Simulation summary

Rb2LiAuH6 in I4/mmm, -0.5% uniaxial strain along [100]
functional: HSE06 hybrid DFT
unit-cell parameter c: 10.04 angstrom
D_calc: 3.844 g/cm³
⟨dNN⟩: 1.939 angstrom
smallest first-neighbour distance of hydrogen: 1.633 angstrom
distance from hydrogen to the furthest atom in its first coordination sphere: 1.776 angstrom

TeP₂O₆F₂ in P-3, +2% (0001) biaxial strain
functional: HSE06+D3
remark: doubtful: two programs disagree under rev-vdW-DF2
unit-cell parameter c: 6.623 angstrom

α-bismuth, +2% (10-10) biaxial strain
functional: r2SCAN meta-GGA
unit-cell parameter c: 12.61 angstrom
D_calc: 9.234 g/cm³
⟨dNN⟩: 3.061 angstrom
smallest first-neighbour distance of bismuth: 3.061 angstrom
distance from bismuth to the furthest atom in its first coordination sphere: 3.696 angstrom
strain along the (10-10) plane normal: -1.538 %
observed: unstrained Bi (A7, R-3m): density = 9.8 g/cm³ (293 K); unstrained Bi (R-3m): a = 4.55, c = 11.85 Å

HfTi₄MoSi₄ in P4/m, under uniaxial strain of -2.4% in the [110] direction
functional: r2SCAN meta-GGA
unit-cell parameter c: 3.451 angstrom
D_calc: 6.308 g/cm³
⟨dNN⟩: 2.490 angstrom
smallest first-neighbour distance of titanium: 2.542 angstrom
distance from titanium to the furthest atom in its first coordination sphere: 2.704 angstrom
average strain perpendicular to the loading direction: 0.799 %